First-principles data

At the r²SCAN+U+rVV10 level, CsKMn2Cl6 (No. 15) shows a total magnetic moment per atom of 0.00 μB/atom.
At the r²SCAN+U level, Ag2CuAlO4 (No. 10) shows a total magnetic moment per atom of 0.00 μB/atom.
At the DFT-r2SCAN level, LaPtO3 (No. 57) shows a total magnetic moment per atom of 0.00 μB/atom.
At the r²SCAN+U level, Ca2NiCoSi4O12 (No. 5) shows a total magnetic moment per atom of 0.00 μB/atom.
At the DFT-r2SCAN level, CaMnN2 (No. 62) shows a total magnetic moment per atom of 0.00 μB/atom.
According to DFT-r2SCAN, ZrPdAs (No. 189) has a total magnetic moment per atom of 0.09 μB/atom.
At the r²SCAN+rVV10 level, Sr8NiCu2 (C2/m) shows a total magnetic moment per atom of 0.01 μB/atom.
At the r²SCAN+rVV10 level, Tl3CrSe3 (No. 11) shows a total magnetic moment per atom of 0.00 μB/atom.
According to r²SCAN+U, TaVO4 (No. 13) has a total magnetic moment per atom of 0.00 μB/atom.
According to DFT-r2SCAN, WFeRuIr (No. 47) has a total magnetic moment per atom of 0.00 μB/atom.
According to DFT-r2SCAN, Mn4NiZnN2 (No. 187) has a total magnetic moment per atom of 0.00 μB/atom.
According to r²SCAN+rVV10, CoBi2 (C2/m) has a total magnetic moment per atom of 0.00 μB/atom.